Q: What does HSE06+D3(BJ) give for monoclinic C10H4F3NO2S (No. 14) (P = 2 GPa)?
A: The computed bandgap energy is 3.76 eV.